Y₄BiAs₂Se (P2/m), neutral Y vacancy (next to 3 As, 2 Bi and 1 Se), 32-atom host supercell by HSE06 => density of states within about 0.4 eV of the Fermi level 0.143 states/eV per atom
tantalum nickel germanide (TaNiGe) (Pnma) by PBEsol => density of states within about 0.4 eV of the Fermi level 0.547 states/eV per atom
intermetallic Ag₅Al (Pmmn), Ge-on-Al substitution, site fraction 1/4 by r²SCAN+SOC => density of states within about 0.4 eV of the Fermi level 0.281 states/eV per atom
intermetallic MoRh₈ (I4/mmm) by r2SCAN => density of states within about 0.4 eV of the Fermi level 0.965 states/eV per atom
platinum nickel silicide (Pt₉NiSi₅) (I-4m2), neutral H interstitial, 30-atom host supercell by r2SCAN (remark: doubtful) => density of states within about 0.4 eV of the Fermi level 0.297 states/eV per atom
CaAl3Ge (P1), As substituting for Ge, 20% As by PBEsol => density of states within about 0.4 eV of the Fermi level 0.417 states/eV per atom
palladium zinc tin germanide (Pd₄Zn₂SnGe) (P4/mmm), Li-on-Zn substitution (8-fold site), site fraction 1/8 by r2SCAN => density of states within about 0.4 eV of the Fermi level 0.367 states/eV per atom
Sc3S4 (P-1), Te substituting for S (5-fold site), 1 in 16 by rev-vdW-DF2 => density of states within about 0.4 eV of the Fermi level 0.337 states/eV per atom
palladium copper boride (Pd₅Cu₅B₂) (F-43m), Ga-on-B substitution, site fraction 1/4 by PBEsol => density of states within about 0.4 eV of the Fermi level 0.318 states/eV per atom
AgNi3PdSn (R3m) by GAM => density of states within about 0.4 eV of the Fermi level 1.168 states/eV per atom
copper oxide (CuO) (P4₂/mmc), Mn-on-Cu substitution, site fraction 1/16 by r2SCAN (remark: doubtful: the cells may be in different spin or electronic states, so their differences needn't come from the stated change) => density of states within about 0.4 eV of the Fermi level 0.221 states/eV per atom
molybdenum phosphide (MoP₂) (Cmc2₁), Rh-on-Mo substitution, site fraction 1/12 by HSE06 => density of states within about 0.4 eV of the Fermi level 0.093 states/eV per atom